DFT results

1. Fm-3m AcH2(110) on Fm-3m LiF(100): r2SCAN+rVV10 with HSE06 band edges (remark: this method failed a lab check: a barrier's change between two metals on one substrate) electron barrier 3.81 eV, hole barrier 8.04 eV
2. tetragonal CuInSe2 (103) on a tetragonal Cu2CdGeSe4 (103) substrate: r2SCAN+rVV10 work of separation 1.25 J/m², shortest distance across 2.38 Å, interface dipole 0.379 eV
3. Pt (001)/ZrO2 (210) (polar orthorhombic hafnia type): r2SCAN+rVV10 spacing 2.06 Å
4. Ca2PbTiO6 (P21/c, no. 14): an optimally tuned hybrid (PBE-based, with a spin-orbit correction) calculated excess of the least direct gap over the band gap, by the optimally tuned hybrid 0.24 eV